Simulation summary

Crystal  Space group  Functional  Remark  Result  measured
copper zinc iron oxide (Cu₃ZnFe₈O₁₆)  No. 1  r2SCAN+U  -  largest atom-resolved magnetic moment 3.99 μ_B; μ0M 0.66 T; energy of the lowest non-ferromagnetic order relative to the ferromagnetic state -119 meV per magnetic atom  -
magnesium cobalt telluride (MgCoTe₃)  No. 31  r2SCAN+rVV10  -  largest atom-resolved magnetic moment 1.52 μ_B; magnitude of the spin polarisation P at the Fermi energy 85 %  -
yttrium chromium molybdenum nitride (YCrMoN₄)  No. 7  r2SCAN  -  largest atom-resolved magnetic moment 2.29 μ_B; μ0M 0.00 T; energy of the lowest non-ferromagnetic order relative to the ferromagnetic state -23 meV per magnetic atom  -
manganese iron oxide (MnFe₂O₄)  No. 148  r2SCAN  -  largest atom-resolved magnetic moment 3.85 μ_B; μ0M 0.00 T; energy of the lowest non-ferromagnetic order relative to the ferromagnetic state -413 meV per magnetic atom  MnFe2O4 (spinel, Fd-3m): ordered moment = 4.6 μB (powder, for Mn, 4.2 K, mean over tetrahedral A site, about 81% Mn, rest Fe, neutron diffraction), saturation magnetisation = 0.503 T (293 K)
C₁₈CuMg₁₇N₃₆  No. 12  r2SCAN  -  largest atom-resolved magnetic moment 0.61 μ_B; μ0M 0.01 T; energy of the lowest non-ferromagnetic order relative to the ferromagnetic state 2 meV per magnetic atom  -
copper manganese tantalum fluoride (Cu₈MnTa₁₀F₆₀)  No. 87  r2SCAN+U  the magnetic order is undecided  largest atom-resolved magnetic moment 4.24 μ_B; μ0M 0.03 T; energy of the lowest non-ferromagnetic order relative to the ferromagnetic state 0.0 meV per magnetic atom  -
Li4MnTe3  P-3m1  r2SCAN+rVV10  -  largest atom-resolved magnetic moment 4.37 μ_B; μ0M 0.00 T; energy of the lowest non-ferromagnetic order relative to the ferromagnetic state -60 meV per magnetic atom  -
copper mercury aluminum oxide (CuHg₃AlO₅)  No. 164  r2SCAN+rVV10  the magnetic order is undecided  largest atom-resolved magnetic moment 0.33 μ_B; μ0M 0.05 T; magnitude of the spin polarisation P at the Fermi energy 37 %; energy of the lowest non-ferromagnetic order relative to the ferromagnetic state 0.0 meV per magnetic atom  -
zinc molybdenum oxide (Zn₃MoO₅)  No. 1  r2SCAN  the magnetic order is undecided  largest atom-resolved magnetic moment 0.71 μ_B; μ0M 0.03 T; magnitude of the spin polarisation P at the Fermi energy 81 %; energy of the lowest non-ferromagnetic order relative to the ferromagnetic state -4 meV per magnetic atom  -
calcium iron gallium oxide (Ca₂FeGaO₅)  No. 46  r2SCAN  -  largest atom-resolved magnetic moment 3.76 μ_B; μ0M 0.00 T; energy of the lowest non-ferromagnetic order relative to the ferromagnetic state -227 meV per magnetic atom  -
GeIrO₃  No. 6  r2SCAN  -  largest atom-resolved magnetic moment 0.31 μ_B; magnitude of the spin polarisation P at the Fermi energy 17 %  -
iron scandium oxide (FeSc₃O₆)  No. 15  r2SCAN+U  -  largest atom-resolved magnetic moment 4.03 μ_B; μ0M 0.00 T; energy of the lowest non-ferromagnetic order relative to the ferromagnetic state -51 meV per magnetic atom  -